Calculated properties

According to r2SCAN+rVV10, the band of the antisymmetric deformation of CH3 bonded to N (4 modes per cell) at the reacting site after the step O-H* + SiMe3(NMe2) → O-SiMe2(NMe2)* + CH4 on amorphous SiO2 with 4.1 OH per nm² (1.5 nm² cell) (remark: such values missed their lab check in r2SCAN+rVV10; one small patch, and a learned potential made the glass; noisy force constants; the product may have lower forms) has an intensity-weighted harmonic frequency ΣI_iω_i/ΣI_i of 1493 cm-1 and a harmonic frequency of the deuterated isotopologue (D replacing H) of 1071 cm-1.
According to rev-vdW-DF2, the band of the rock of CH3 bonded to Si (mixed with the antisymmetric Si-C stretch of CH3 bonded to Si; the 3rd highest in wavenumber of 3 such; 3 modes per cell) at the reacting site after the step Si-H* + SiMe3(NMe2) → Si-SiMe3* + HNMe2 on Si(111), with one H on each top Si atom (1.2 nm² cell) (remark: the product may have lower forms) has an intensity-weighted harmonic frequency ΣI_iω_i/ΣI_i of 675 cm-1.
According to r2SCAN+rVV10, the band of the torsion of CH3 bonded to N (mixed with the torsion of CH3 bonded to C; 2 modes per cell) at the reacting site after the step N-H* + Hf(NEtMe)4 → N-Hf(NEtMe)3* + HNEtMe on β-Si3N4(0001) with 6.0 NH2 and 6.0 NH per nm² (1.5 nm² cell) (remark: such values missed their lab check in r2SCAN+rVV10; the product may have lower forms; less sure, as it couples to atoms that were held) has an intensity-weighted harmonic frequency ΣI_iω_i/ΣI_i of 322 cm-1 and a harmonic frequency of the deuterated isotopologue (D replacing H) of 271 cm-1.
At the r2SCAN+rVV10 level, the band of the wag of OH2 bonded to Hf (mixed with the rock of OH2 bonded to Hf; the higher in wavenumber of 2 such; 3 modes per cell) on hydroxylated monoclinic HfO2(-111), with 2.3 terminal OH, 2.3 bridging OH and 2.3 H2O per nm² (1.3 nm² cell) (remark: such values missed their lab check in r2SCAN+rVV10) shows an intensity-weighted harmonic frequency ΣI_iω_i/ΣI_i of 1078 cm-1 and a harmonic frequency of the deuterated isotopologue (D replacing H) of 784 cm-1.